Calculated properties

1. Σ3 (112) symmetric tilt grain boundary about the [11̄0] axis in CsCl-type RuAl, with W substituting for Al, with 4.59 solute atoms per square nanometre: r2SCAN + Landauer transport (remark: this method missed its lab check on pure metals' clean boundaries; may not be converged) change in specific resistance relative to the clean grain boundary 0.534 fΩ m², RA 1.19 fΩ m², R̄ 61.9 %, Landauer–Büttiker conductance per unit area 0.5205 ×10¹⁵ S/m²
2. Ni_Al at the Σ7 (321)[1̄11] STGB in CsCl-type NiAl, with 1.09 solute atoms per square nanometre: r2SCAN + Landauer transport (remark: this method missed its lab check on pure metals' clean boundaries; may not be converged; the boundary changed form in its last relaxation) change in specific resistance relative to the clean grain boundary 0.037 fΩ m², RA 0.776 fΩ m², R̄ 44.8 %, Landauer–Büttiker conductance per unit area 0.5767 ×10¹⁵ S/m²
3. fcc Cu Σ5(001) twist GB with S solute, on Cu sites, solute coverage 3.13 atoms/nm²: r2SCAN + Landauer transport (remark: this method missed its lab check on pure metals' clean boundaries; the solute changed the boundary's structure; may not be converged) change in specific resistance relative to the clean grain boundary 0.521 fΩ m², RA 0.679 fΩ m², R̄ 42.9 %, Landauer–Büttiker conductance per unit area 0.6315 ×10¹⁵ S/m²
4. Mn at the Σ7 (321)[-111] symmetric tilt grain boundary in fcc Rh, substituting for Rh, 3.7 solute atoms per nm²: LDA + Landauer transport (remark: the same calculation in r2SCAN missed its lab check on pure metals' clean boundaries; what a magnetic solute adds depends strongly on the functional; may not be converged) change in specific resistance relative to the clean grain boundary 0.098 fΩ m², RA 0.603 fΩ m², R̄ 58.1 %, Landauer–Büttiker conductance per unit area 0.9630 ×10¹⁵ S/m²
5. Cu at the (21-31) twin boundary in hcp Ru, substituting for Ru, 3.21 solute atoms per nm²: r2SCAN + Landauer transport (remark: this method missed its lab check on pure metals' clean boundaries; may not be converged) change in specific resistance relative to the clean grain boundary 0.067 fΩ m², RA 0.834 fΩ m², R̄ 55.8 %, Landauer–Büttiker conductance per unit area 0.6690 ×10¹⁵ S/m²
6. Ti at the Σ3 CSL twist boundary on the (110) plane of bcc Mo, on Mo sites, solute coverage 1.19 atoms/nm²: LAK + Landauer transport (remark: the same calculation in r2SCAN missed its lab check on pure metals' clean boundaries; the solute hardly binds there; the solute's site lies off the boundary plane; may not be converged) change in specific resistance relative to the clean grain boundary 0.065 fΩ m², RA 0.857 fΩ m², R̄ 48.8 %, Landauer–Büttiker conductance per unit area 0.5696 ×10¹⁵ S/m²
7. S in fcc Ir (at the Σ7 (321)[1̄11] STGB), on Ir sites, solute coverage 3.62 atoms/nm²: PBEsol+SOC + Landauer transport (remark: the same calculation in r2SCAN missed its lab check on pure metals' clean boundaries; the solute changed the boundary's structure; may not be converged) change in specific resistance relative to the clean grain boundary 0.031 fΩ m², RA 0.773 fΩ m², R̄ 59.6 %, Landauer–Büttiker conductance per unit area 0.7710 ×10¹⁵ S/m²
8. interstitial O at the 104° (2 3̄ 5)/(1̄ 0 1̄) asymmetric grain boundary in MnP-type NiSi, rank 111 among 156 sites, lowest MLIP energy first, solute density 0.79 nm⁻²: r2SCAN + Landauer transport (remark: this method missed its lab check on pure metals' clean boundaries; may depend on the cell's size; may not be converged) change in specific resistance relative to the clean grain boundary 0.19 fΩ m², RA 2.13 fΩ m², mean electron reflection probability for incidence from the (2 3̄ 5) grain 54.4 %, mean electron reflection probability for incidence from the (1̄ 0 1̄) grain 57.8 %, Landauer–Büttiker conductance per unit area 0.2633 ×10¹⁵ S/m²